First-principles data

Crystal	Functional	Remark	Result
a-Si–C–N–H (13 at.% Si, 63 at.% C, 6 at.% N and 18 at.% H, density 2.643 g/cm³)	r²SCAN+rVV10	a learned potential made the glass; the glass is under strong stress; this method failed its lab check; its conductivities tend to be low	Allen-Feldman thermal conductivity at 100 K 0.430 W m⁻¹ K⁻¹; Allen-Feldman thermal conductivity at 150 K 0.726 W m⁻¹ K⁻¹; Allen-Feldman thermal conductivity at 200 K 0.979 W m⁻¹ K⁻¹; Allen-Feldman thermal conductivity at 250 K 1.19 W m⁻¹ K⁻¹; Allen-Feldman thermal conductivity at 400 K 1.59 W m⁻¹ K⁻¹; Allen-Feldman thermal conductivity at 500 K 1.74 W m⁻¹ K⁻¹
a-Al0.79Ti0.21O1.605	r²SCAN+rVV10	a learned potential made the glass; this method failed its lab check; its conductivities tend to be low	Allen-Feldman thermal conductivity at 100 K 0.548 W m⁻¹ K⁻¹; Allen-Feldman thermal conductivity at 150 K 0.871 W m⁻¹ K⁻¹; Allen-Feldman thermal conductivity at 200 K 1.12 W m⁻¹ K⁻¹; Allen-Feldman thermal conductivity at 250 K 1.31 W m⁻¹ K⁻¹; Allen-Feldman thermal conductivity at 400 K 1.62 W m⁻¹ K⁻¹; Allen-Feldman thermal conductivity at 500 K 1.72 W m⁻¹ K⁻¹
a-Ge0.35Si0.26Se0.39	r²SCAN+rVV10	a learned potential made the glass; this method failed its lab check; its conductivities tend to be low	Allen-Feldman thermal conductivity at 100 K 0.190 W m⁻¹ K⁻¹; Allen-Feldman thermal conductivity at 150 K 0.208 W m⁻¹ K⁻¹; Allen-Feldman thermal conductivity at 200 K 0.216 W m⁻¹ K⁻¹; Allen-Feldman thermal conductivity at 250 K 0.221 W m⁻¹ K⁻¹; Allen-Feldman thermal conductivity at 400 K 0.226 W m⁻¹ K⁻¹; Allen-Feldman thermal conductivity at 500 K 0.227 W m⁻¹ K⁻¹
amorphous As18Ge15Se67	r²SCAN+rVV10	a learned potential made the glass; this method failed its lab check; its conductivities tend to be low	Allen-Feldman thermal conductivity at 100 K 0.126 W m⁻¹ K⁻¹; Allen-Feldman thermal conductivity at 150 K 0.134 W m⁻¹ K⁻¹; Allen-Feldman thermal conductivity at 200 K 0.138 W m⁻¹ K⁻¹; Allen-Feldman thermal conductivity at 250 K 0.140 W m⁻¹ K⁻¹; Allen-Feldman thermal conductivity at 400 K 0.142 W m⁻¹ K⁻¹; Allen-Feldman thermal conductivity at 500 K 0.143 W m⁻¹ K⁻¹
a-Ge0.4As0.25S0.35	r²SCAN+rVV10	a learned potential made the glass; this method failed its lab check; its conductivities tend to be low	Allen-Feldman thermal conductivity at 600 K 0.248 W m⁻¹ K⁻¹
amorphous Ge19Te47Se34	r²SCAN+rVV10	a learned potential made the glass; this method failed its lab check; its conductivities tend to be low	Allen-Feldman thermal conductivity at 600 K 0.131 W m⁻¹ K⁻¹
a-HfAlOxNy (Hf:Al = 51:49, O:N = 88:12)	r²SCAN+rVV10	a learned potential made the glass; this method failed its lab check; its conductivities tend to be low	Allen-Feldman thermal conductivity at 100 K 0.372 W m⁻¹ K⁻¹; Allen-Feldman thermal conductivity at 150 K 0.553 W m⁻¹ K⁻¹; Allen-Feldman thermal conductivity at 200 K 0.701 W m⁻¹ K⁻¹; Allen-Feldman thermal conductivity at 250 K 0.814 W m⁻¹ K⁻¹; Allen-Feldman thermal conductivity at 400 K 1.01 W m⁻¹ K⁻¹; Allen-Feldman thermal conductivity at 500 K 1.07 W m⁻¹ K⁻¹
a-Ta0.59Al0.28Bi0.13O2.09	r²SCAN+rVV10	a learned potential made the glass; this method failed its lab check; its conductivities tend to be low	Allen-Feldman thermal conductivity at 100 K 0.320 W m⁻¹ K⁻¹; Allen-Feldman thermal conductivity at 150 K 0.436 W m⁻¹ K⁻¹; Allen-Feldman thermal conductivity at 200 K 0.522 W m⁻¹ K⁻¹; Allen-Feldman thermal conductivity at 250 K 0.586 W m⁻¹ K⁻¹; Allen-Feldman thermal conductivity at 400 K 0.699 W m⁻¹ K⁻¹; Allen-Feldman thermal conductivity at 500 K 0.737 W m⁻¹ K⁻¹
amorphous In38Al29Sn17Ga16 oxide	r²SCAN+rVV10	a learned potential made the glass; this method failed its lab check; its conductivities tend to be low	Allen-Feldman thermal conductivity at 600 K 0.952 W m⁻¹ K⁻¹
a-HfLaZrAlOxNy (Hf:La:Zr:Al = 49:21:17:13, O:N = 94:6)	r²SCAN+rVV10	a learned potential made the glass; this method failed its lab check; its conductivities tend to be low	Allen-Feldman thermal conductivity at 100 K 0.381 W m⁻¹ K⁻¹; Allen-Feldman thermal conductivity at 150 K 0.526 W m⁻¹ K⁻¹; Allen-Feldman thermal conductivity at 200 K 0.635 W m⁻¹ K⁻¹; Allen-Feldman thermal conductivity at 250 K 0.714 W m⁻¹ K⁻¹; Allen-Feldman thermal conductivity at 400 K 0.841 W m⁻¹ K⁻¹; Allen-Feldman thermal conductivity at 500 K 0.880 W m⁻¹ K⁻¹
a-Si–H (74 at.% Si and 26 at.% H, density 1.986 g/cm³)	r²SCAN+rVV10	a learned potential made the glass; this method failed its lab check; its conductivities tend to be low	Allen-Feldman thermal conductivity at 100 K 0.335 W m⁻¹ K⁻¹; Allen-Feldman thermal conductivity at 150 K 0.429 W m⁻¹ K⁻¹; Allen-Feldman thermal conductivity at 200 K 0.485 W m⁻¹ K⁻¹; Allen-Feldman thermal conductivity at 250 K 0.519 W m⁻¹ K⁻¹; Allen-Feldman thermal conductivity at 400 K 0.565 W m⁻¹ K⁻¹; Allen-Feldman thermal conductivity at 500 K 0.578 W m⁻¹ K⁻¹
amorphous Si77Sr14Mg9 oxide	r²SCAN+rVV10	a learned potential made the glass; this method failed its lab check; its conductivities tend to be low	Allen-Feldman thermal conductivity at 100 K 0.415 W m⁻¹ K⁻¹; Allen-Feldman thermal conductivity at 150 K 0.570 W m⁻¹ K⁻¹; Allen-Feldman thermal conductivity at 200 K 0.679 W m⁻¹ K⁻¹; Allen-Feldman thermal conductivity at 250 K 0.758 W m⁻¹ K⁻¹; Allen-Feldman thermal conductivity at 400 K 0.899 W m⁻¹ K⁻¹; Allen-Feldman thermal conductivity at 500 K 0.951 W m⁻¹ K⁻¹
a-SiAlOxNy (Si:Al = 85:15, O:N = 48:52)	r²SCAN+rVV10	a learned potential made the glass; this method failed its lab check; its conductivities tend to be low	Allen-Feldman thermal conductivity at 100 K 0.492 W m⁻¹ K⁻¹; Allen-Feldman thermal conductivity at 150 K 0.771 W m⁻¹ K⁻¹; Allen-Feldman thermal conductivity at 200 K 0.981 W m⁻¹ K⁻¹; Allen-Feldman thermal conductivity at 250 K 1.14 W m⁻¹ K⁻¹; Allen-Feldman thermal conductivity at 400 K 1.41 W m⁻¹ K⁻¹; Allen-Feldman thermal conductivity at 500 K 1.50 W m⁻¹ K⁻¹
amorphous Si81Sr19 oxynitride with 56% N	r²SCAN+rVV10	a learned potential made the glass; this method failed its lab check; its conductivities tend to be low	Allen-Feldman thermal conductivity at 100 K 0.374 W m⁻¹ K⁻¹; Allen-Feldman thermal conductivity at 150 K 0.563 W m⁻¹ K⁻¹; Allen-Feldman thermal conductivity at 200 K 0.705 W m⁻¹ K⁻¹; Allen-Feldman thermal conductivity at 250 K 0.811 W m⁻¹ K⁻¹; Allen-Feldman thermal conductivity at 400 K 0.999 W m⁻¹ K⁻¹; Allen-Feldman thermal conductivity at 500 K 1.06 W m⁻¹ K⁻¹
a-Ge0.07Sb0.35Se0.08S0.5	r²SCAN+rVV10	a learned potential made the glass; this method failed its lab check; its conductivities tend to be low	Allen-Feldman thermal conductivity at 600 K 0.180 W m⁻¹ K⁻¹
a-Ge0.38Sb0.22Te0.4	r²SCAN+rVV10	a learned potential made the glass; this method failed its lab check; its conductivities tend to be low	Allen-Feldman thermal conductivity at 100 K 0.148 W m⁻¹ K⁻¹; Allen-Feldman thermal conductivity at 150 K 0.154 W m⁻¹ K⁻¹; Allen-Feldman thermal conductivity at 200 K 0.157 W m⁻¹ K⁻¹; Allen-Feldman thermal conductivity at 250 K 0.158 W m⁻¹ K⁻¹; Allen-Feldman thermal conductivity at 400 K 0.159 W m⁻¹ K⁻¹; Allen-Feldman thermal conductivity at 500 K 0.160 W m⁻¹ K⁻¹